Computed values

According to DFT-PBEsol, hexagonal V₄NiGaC₂ (space group P6̄m2) has an E_f of -0.48 eV/atom.
According to WC, Ti2GaB6 (space group R-3m) has an E_f of -0.52 eV/atom.